Calculated properties

formula & case & functional & result \\
\hline
[VCl(H2O)5]⁺ in aqueous solution & octahedral quartet, three unpaired electrons & ωB97M-V/SMD//B3LYP-D4 with no outer waters & IAO charge on V 1.10 e; IAO charge on the Cl ligand -0.75 e; average IAO charge per water ligand 0.13 e; intrinsic atomic orbital (IAO) charge of the most positive hydrogen 0.433 e; net spin population (α − β) on V 2.95 \\
aqueous [VF2(OH)(H2O)3]⁺ & octahedral, doublet & ωB97M-V/SMD//B3LYP-D4 with no outer waters & IAO charge on V 1.63 e; average F ligand charge (IAO) -0.53 e; average IAO charge per water ligand 0.20 e; q_IAO(OH ligand) -0.19 e; intrinsic atomic orbital (IAO) charge of the most positive hydrogen 0.454 e; net spin population (α − β) on V 1.03 \\
monoanion [VF4(H2O)2]⁻ in water solution & geometry: octahedral, multiplicity: 3 & ωB97M-V/SMD//B3LYP-D4 with no outer waters & IAO charge on V 1.54 e; average F ligand charge (IAO) -0.69 e; average IAO charge per water ligand 0.12 e; intrinsic atomic orbital (IAO) charge of the most positive hydrogen 0.428 e; net spin population (α − β) on V 1.90 \\